Q: What does r2SCAN give for Ca2AuZn6 (P-3m1)?
A: The real dielectric function ε_1(633 nm) is -21 and the ε″(633 nm) is 16.

Task: estimate the r2SCAN result for Li4Mg2HgGa (No. 115).
Answer: daylight transmittance of a 10 nm film 52 %, width of the hyperbolic frequency range 0.00 eV and interband ε_2 averaged over 800–2500 nm 28